{"compound": "K₂PdP₂", "space_group": "#63", "method": "r2SCAN+rVV10", "computed band gap [eV]": 0.00}
{"compound": "Cd2SbAs", "space_group": "P21/c", "system": "temperature: 600, bands: hse06, carriers: holes, doping: 19", "method": "perturbation theory (r2SCAN)", "electronic permittivity, as AMSET was given it": 19.6}